Computed values

[r2SCAN meta-GGA] 2H-S₂W, carbon–molybdenum defect pair (C_S–Mo_W), 2H, expt. lattice, 0 charge state (remark: such values missed their lab check, which had only other elements): initial-state S 2p binding-energy shift from the perfect crystal (mean over 2 atoms 3.9 Å from the defect's centre) = -0.08 eV, initial-state W 4f binding-energy shift from the perfect crystal (mean over 2 atoms 4.0 Å from the defect's centre) = 0.02 eV, initial-state S 2p binding-energy shift from the perfect crystal (mean over 2 atoms 4.1 Å from the defect's centre) = -0.03 eV